DFT results

With MACE-MPA-0+D3(BJ) (machine-learned potential), we obtain for Cu2O [Pn-3m, no. 224] a lowest ω_opt(Γ) (< 0 if imaginary) of 50.52 cm⁻¹. Calculations on LaPb2NbO6 [P4/mmm, no. 123] with SevenNet-l3i5 (machine-learned potential) (remark: without LO-TO splitting) yield a maximum zone-center phonon frequency (no LO-TO splitting) of 712 cm⁻¹. Calculations on CsYSn2O6 [I-42m, no. 121] with DFT (PBEsol) yield a crystallographic density D_x of 6.832 g/cm3, a mean nearest-neighbour (NN) spacing of 2.191 angstrom, an a of 5.684 angstrom, a length of lattice vector c of 8.354 angstrom and a mean Y-site bond distance (CN = 4) of 2.286 angstrom. Calculations on HfTiO4 [Cm] (-1% uniaxial strain along [010]) with DFT (PBE) (remark: doubtful) yield an electron effective mass m* of 4.09 m0.